Ni at the Σ5 (310)[001] symmetric tilt grain boundary in fcc Cu, substituting for Cu 1.6 Å from the boundary plane, one solute atom per 0.81 nm²; r²SCAN (remark: this method missed its lab check); solute binding energy relative to a substitutional site in bulk Cu, negative if bound: 0.09 eV